We ran r2SCAN on rhombohedral Y₆PO₁₂ in R3̄ and found that its lowest ω_opt(Γ) (< 0 if imaginary) is 109.3 cm^-1. When tetragonal ZnSiN₂ in I4̄2d (+2% isotropic strain within the (110) plane) is calculated with PBEsol, the lowest ω_opt(Γ) (< 0 if imaginary) is 170.9 cm^-1. When ScInY2N4 in C2/m is calculated with PBEsol, the lowest ω_opt(Γ) (< 0 if imaginary) is 109.8 cm^-1, the average electronic part of the relative permittivity is 9.496, the Tr(κL)/3 at 300 K is 9.259 W/(m K), the average lattice thermal conductivity of the isotopically pure crystal at 300 K is 9.264 W/(m K) and the zero-frequency electronic refractive index (directional average) is 3.082. We ran r2SCAN on tetragonal Ru₅Ni in P4/mmm (lattice fixed to that of Fe₅Ni) and found that its lowest ω_opt(Γ) (< 0 if imaginary) is 114.5 cm^-1.